Calculated properties

formula  symmetry  case  method  remark  result
CoFeZn  -  (110) surface slab, about 10 Å thick, with Ni for the outermost Co  r2SCAN meta-GGA  -  electronic DOS in a window of about ±0.2 eV centered on the Fermi energy 0.585 states/eV per atom; spin polarization near the Fermi level -49.69 %; highest spin moment of any atom 3.012 Bohr magnetons
Ag₃Au₂La₄ (112̄0)  No. 164  10.2 Å film  MS-PBEl  -  electronic DOS in a window of about ±0.2 eV centered on the Fermi energy 0.940 states/eV per atom
InTeZr (100)  No. 139  8.0 Å film  HSE06 hybrid DFT  doubtful  electronic DOS in a window of about ±0.2 eV centered on the Fermi energy 0.495 states/eV per atom
Sc3Pt2Ag3  P-62m  -  rev-vdW-DF2  -  electronic DOS in a window of about ±0.2 eV centered on the Fermi energy 0.710 states/eV per atom
CaCuO₂ (110)  No. 65  18.9 Å film  optB86b-vdW  -  electronic DOS in a window of about ±0.2 eV centered on the Fermi energy 0.489 states/eV per atom
CaNiRhSi₂  No. 119  -  r²SCAN+rVV10  -  electronic DOS in a window of about ±0.2 eV centered on the Fermi energy 0.537 states/eV per atom
BaZn  P63/mmc  (11-20) surface, 11.5 Å film  DFT (PBEsol)  -  electronic DOS in a window of about ±0.2 eV centered on the Fermi energy 0.794 states/eV per atom
GaIn₈Sn₆ (0001)  No. 148  12.7 Å film  DFT-LDA  -  electronic DOS in a window of about ±0.2 eV centered on the Fermi energy 0.487 states/eV per atom